Calculated properties

[r2SCAN] orthorhombic barium orthostannate in No. 55, point defect Ga_{Sn}, 1 in 4: a = 6.520 Å, cell length b = 10.09 Å, length of lattice vector c = 3.827 Å, ⟨d_NN⟩ (dopant site, 6-fold coordination) = 2.344 Å, ΔV_atom/V_atom = 6.513 %
[PBEsol] tetragonal S1 Se1 Zn2 in No. 115, point defect Mn_{Zn}, 12.5% Mn: a = 3.896 Å, length of lattice vector c = 5.507 Å, ⟨d_NN⟩ (dopant site, 4-fold coordination) = 2.414 Å, ΔV_atom/V_atom = 0.898 %